Calculated properties

Task: estimate the r2SCAN on HSE06 geometries result for Ga$_\text{Zr}$ in monoclinic ZrO$_2$ (space group No. 14) (charge +1, spin 1, about C1 symmetry, nucleus: O with 1 Ga at 1.98 Å and 3 Zr at 2.24 to 2.41 Å, 2.86 Å from the atom with the most spin) (remark: a lower, rearranged state exists; in a test radical the isotropic part was over 25% off the all-electron value).
Answer: ¹⁷O hyperfine coupling (A$_{xx}$ + A$_{yy}$ + A$_{zz}$)/3 -4.17 MHz and uniaxial hyperfine constant b of the oxygen-17 nucleus (A∥ = a + 2b) -4.84 MHz

Q: What does PBEsol on HSE06 geometries give for a Hf$_\text{Al}$-Zr$_\text{Al}$ pair in alpha-Al$_2$O$_3$ (space group No. 167) (charge -1, spin 1/2, about C1 symmetry, nucleus: O with 2 Al at 1.74 to 1.84 Å, 1 Hf at 2.07 Å and 1 Zr at 2.14 Å, 2.14 Å from the atom with the most spin)?
A: The ¹⁷O hyperfine coupling (A$_{xx}$ + A$_{yy}$ + A$_{zz}$)/3 is 2.20 MHz, the uniaxial hyperfine constant b of the oxygen-17 nucleus (A∥ = a + 2b) is -3.72 MHz, the ¹⁷O C$_Q$ is -2.01 MHz and the spin density integrated over the atom's Voronoi cell is 0.049 electrons.

Task: estimate the PBEsol on HSE06 geometries result for a technetium-for-hafnium substitution in monoclinic HfO2 (space group P21/c, no. 14) (charge +1, spin 1, about C1 symmetry, nucleus: O with 1 Tc at 2.13 Å, 3 Hf at 2.19 to 2.27 Å and 2 O at 2.42 to 2.44 Å, 2.13 Å from the atom with the most spin).
Answer: ¹⁷O hyperfine coupling (A$_{xx}$ + A$_{yy}$ + A$_{zz}$)/3 0.86 MHz, uniaxial hyperfine constant b of the oxygen-17 nucleus (A∥ = a + 2b) 2.43 MHz, ¹⁷O C$_Q$ -3.94 MHz and spin density integrated over the atom's Voronoi cell 0.012 electrons

Q: What does r2SCAN on HSE06 geometries give for Rh on Hf's site in HfZrO4 (space group Pc) (polar orthorhombic phase, Hf and Zr in alternate (001) planes, charge +1, spin 1, about C1 symmetry, nucleus: O with 1 Rh at 1.96 Å and 2 Zr at 2.06 to 2.21 Å, 1.96 Å from the atom with the most spin) (remark: in a test radical the isotropic part was over 25% off the all-electron value)?
A: The ¹⁷O hyperfine coupling (A$_{xx}$ + A$_{yy}$ + A$_{zz}$)/3 is -7.99 MHz and the uniaxial hyperfine constant b of the oxygen-17 nucleus (A∥ = a + 2b) is -5.16 MHz.